BNT in #146 was studied in SevenNet-0 (machine-learned potential), where its wavenumber of the lowest-lying optical phonon at the Brillouin zone centre (negative if imaginary) equals 102.7 1/cm.
Hf2AlO (hafnium aluminum oxide) in #194 was studied in PBEsol, where its wavenumber of the lowest-lying optical phonon at the Brillouin zone centre (negative if imaginary) equals 60.59 1/cm, its phonon resistivity ρph perpendicular to c at T = 300 K equals 55.47 μΩ cm, its phonon contribution to the c-axis resistivity at 300 K equals 77.11 μΩ cm, its dimensionless electron–phonon coupling λel-ph equals 0.565 and its electron mean free path λ (300 K) equals 3.131 nm.
Sn7Si in R3m (+0.75% biaxial strain in the (11-20) plane) was studied in r2SCAN, where its wavenumber of the lowest-lying optical phonon at the Brillouin zone centre (negative if imaginary) equals 31.72 1/cm.
Al3CaCuGe2La2 in #38 was studied in PET-OMat-S (machine-learned potential), where its wavenumber of the lowest-lying optical phonon at the Brillouin zone centre (negative if imaginary) equals 90.19 1/cm.
As2Ga6P3Sb in #156 was studied in PBEsol, where its wavenumber of the lowest-lying optical phonon at the Brillouin zone centre (negative if imaginary) equals 33.12 1/cm, its average lattice thermal conductivity at 300 K equals 18.54 W/m-K, its in-plane (⊥ c) lattice thermal conductivity at 300 K equals 22.64 W/m-K and its average κL at 300 K (isotopically pure) equals 18.97 W/m-K.
Within vdW-DF2, K2AuF (potassium gold fluoride) in #166 is found to have a wavenumber of the lowest-lying optical phonon at the Brillouin zone centre (negative if imaginary) of 72.21 1/cm.
Within PET-OMat-S (machine-learned potential), Cr2La2O3Se2 in #139 (remark: not the ground state) is found to have a wavenumber of the lowest-lying optical phonon at the Brillouin zone centre (negative if imaginary) of 55.11 1/cm.
GaB2P2Sb in P3m1 was studied in PBEsol, where its wavenumber of the lowest-lying optical phonon at the Brillouin zone centre (negative if imaginary) equals 83.84 1/cm.
As4Cd4CsK2Rb in #12 ([001] axis strained uniaxially by -1.2%) was studied in r2SCAN, where its wavenumber of the lowest-lying optical phonon at the Brillouin zone centre (negative if imaginary) equals 32.26 1/cm.
Within PBEsol, zirconium(III) nitride in #189 ((0001)-plane biaxial strain: +2.4%) is found to have a wavenumber of the lowest-lying optical phonon at the Brillouin zone centre (negative if imaginary) of 131.8 1/cm.
ZrMo2NbN4 (zirconium molybdenum niobium nitride) in #123 was studied in SevenNet-0 (machine-learned potential), where its wavenumber of the lowest-lying optical phonon at the Brillouin zone centre (negative if imaginary) equals -225.5 1/cm.
BiSbO4 in I41/a was studied in HSE06, where its wavenumber of the lowest-lying optical phonon at the Brillouin zone centre (negative if imaginary) equals 61.35 1/cm.
ZrNbTa2Ge2 (zirconium niobium tantalum germanide) in #99 was studied in PET-OMAD-S (machine-learned potential), where its wavenumber of the lowest-lying optical phonon at the Brillouin zone centre (negative if imaginary) equals 97.80 1/cm.
europium dicarbide in #139 was studied in PET-OMat-S (machine-learned potential), where its wavenumber of the lowest-lying optical phonon at the Brillouin zone centre (negative if imaginary) equals 236.8 1/cm.
Within MACE-MPA-0 (machine-learned potential), Cl4F4KRb3 in #38 (under +1.8% shear between [001] and [100]) is found to have a wavenumber of the lowest-lying optical phonon at the Brillouin zone centre (negative if imaginary) of 51.79 1/cm.
Within r²SCAN+rVV10, CrGa2S4 (chromium gallium sulfide) in #164 ((0001)-plane biaxial strain: -1.5%) is found to have a wavenumber of the lowest-lying optical phonon at the Brillouin zone centre (negative if imaginary) of -180.7 1/cm.